ordered Mg0.5Zn0.5O [Pmn2_1, #31], -3% [010] uniaxial strain by GGA-PBE => unit-cell edge length a 3.344 Å, cell length b 5.503 Å, length of lattice vector c 5.283 Å, calculated density 4.157 g cm⁻³, mean distance to the closest neighbouring atom 1.982 Å, min. O–1NN distance 1.977 Å